First-principles data

Sn2TaMoO6 [Fm-3m] / r²SCAN+U / crystal density: 7.60 g/cc / energy above the convex hull of competing phases: 246 meV per atom
Ac4AsS3 [I4/mmm] / phonons alone in r²SCAN, at 300 K / electron mean free path λ at 300 K (r2SCAN): 8.8 nm
Li2CuVSe2S2 [Pmn21] / r²SCAN / largest eigenvalue of κ_lat (r2SCAN, phonon BTE, T = 300 K): 4.16 W/m·K
molybdenum sulfide (Mo16S31) [R3m] / HSE06, on the structure from r²SCAN+rVV10, of the electrons alone, at long wavelengths / birefringence at the HSE06 level: 1.536 / refractive index n (HSE06): 3.457